First-principles data

TaNbW2Ge2Si6 (space group Pm) (1 + 1 superlattice) was studied in r2SCAN, where its mean Nb–neighbor distance (10 nearest neighbors) equals 2.694 Å and its mean Ta–neighbor distance (10 nearest neighbors) equals 2.697 Å.